Computed values

At the PBEsol level, ordered NbAs0.25P0.75 (space group C2) (+1.5% (001) biaxial strain) shows a mean atomic volume of 16.3 Å³ per atom.
At the PET-OMat-S (machine-learned potential) level, ordered In0.25Al0.75Sb (space group P3m1) (+2% (11-20) biaxial strain) shows a mean atomic volume of 32.6 Å³ per atom.
According to PBEsol, Y2NiAg (space group Amm2) ([001]–[100] shear strain: +4.5%) has a near-Fermi-level density of states (DOS, window half-width ≈ 0.2 eV) of 0.668 states/eV per atom, a mean carrier speed at the Fermi energy of 3.903 10⁵ m/s, a strain-induced change in total energy of 3.747 meV/atom and a shear stress of 1.244 GPa.
At the PBEsol+D3(BJ) level, Ba2MgS2Br2 (space group I4/mmm) shows a ΔE_f of -2.20 eV per atom.
According to r2SCAN, CaCuAl (space group P4/nmm) has a ρ_ab (phonon-limited, 300 K) of 8.595 micro-ohm cm, an e-ph resistivity at 300 K (I ∥ c) of 43.54 micro-ohm cm, an EPC constant λ of 0.335 and an electronic mean free path at T = 300 K of 10.66 nm.
At the PBEsol level, InLaPt2Al2 (space group P-3m1) (remark: without LO-TO splitting) shows a top zone-centre optical mode of 307 1/cm.
At the r²SCAN+D3(BJ) level, magnesium hexafluorotitanate (space group Fm-3m) shows a mean atomic volume of 14.1 Å³ per atom.
According to PBEsol, GeSiCSn (space group P3m1) (at 5 GPa) has a near-Fermi-level density of states (DOS, window half-width ≈ 0.2 eV) of 0.067 states/eV per atom.
According to PET-OMat-S (machine-learned potential), TaWMoAs3 (space group R3) has a bulk modulus B_0 of 184 GPa.
According to LDA, D03 Cu3Al (uniaxial strain ε = -0.75% along [111]) has a near-Fermi-level density of states (DOS, window half-width ≈ 0.2 eV) of 0.265 states/eV per atom and a mean carrier speed at the Fermi energy of 11.83 10⁵ m/s.
According to HSE06, TiNiGa (space group I4mm) has a bulk modulus B_0 of 156 GPa.
At the sX-LDA level, RbGeAs (space group P3m1) shows a theoretical band gap of 0.33 eV.
According to HSE06, ordered In2Sb0.5As2.5 (space group Imm2) (with the lattice vectors of In4GaAs5) has a theoretical band gap of 0.22 eV.
According to HSE06, Sc2GaN3 (space group I4/mmm) (+1% (001) biaxial strain) has a mean atomic volume of 10.9 Å³ per atom.
At the r2SCAN level, In3GaAl2Sb6 (space group Pmm2) shows a polycrystalline longitudinal sound velocity of 4.061 km s⁻¹, a transverse sound velocity v_t of the polycrystalline aggregate of 2.292 km s⁻¹ and an elastic Debye temperature θ_D of 238.8 K.
At the r2SCAN level, RuPt (space group P4/mmm) ([100]–[001] shear strain: +5.4%) shows a near-Fermi-level density of states (DOS, window half-width ≈ 0.2 eV) of 1.342 states/eV per atom, a mean carrier speed at the Fermi energy of 4.804 10⁵ m/s, a strain-induced change in total energy of 28.27 meV/atom and a shear stress of 11.32 GPa.
At the PBEsol level, TiMnPt2 (space group I4/mmm) shows a lowest Γ-point phonon frequency excluding acoustic modes (imaginary reported as negative) of 104.4 1/cm.
According to PBEsol, MgPd2Al (space group Fm-3m) has a near-Fermi-level density of states (DOS, window half-width ≈ 0.2 eV) of 0.377 states/eV per atom, an arithmetic mean of the Voigt and Reuss shear moduli of 42.81 GPa, an E_VRH of 116.5 GPa, a c11 of 162.3 GPa, a c12 of 127.0 GPa and a c44 of 76.34 GPa.
According to HSE06, AuZn2Al (space group I-4m2) has a theoretical band gap of 0.00 eV.
According to r²SCAN+D3(BJ), ordered Al0.5Ga0.5NbO4 (space group Cm) (remark: doubtful) has a hole conductivity effective mass (directional harmonic mean) of 2.610 m0.
According to PET-OMat-S (machine-learned potential), BaSrCa2Pt (space group P4/mmm) has an arithmetic mean of the Voigt and Reuss shear moduli of 12.07 GPa, an E_VRH of 30.66 GPa, a c11 of 47.30 GPa, a c12 of 10.79 GPa, a c13 of 9.12 GPa and a c33 of 47.32 GPa.
At the MACE-MPA-0 (machine-learned potential) level, BaLaIr2Ge6 (space group Amm2) (remark: without LO-TO splitting) shows a top zone-centre optical mode of 242 1/cm.
According to LDA, B2NP (space group Pmn21) (remark: doubtful) has an effective mass of electrons of 0.67 m0.
At the SevenNet-l3i5 (machine-learned potential) level, ordered Cd0.2Hg0.8Se0.2Te0.8 (space group R3m) (+3% (11-20) biaxial strain) shows a strain-induced change in total energy of 11.28 meV/atom and a ⟨σ_∥⟩ (tension positive) of 1.675 GPa.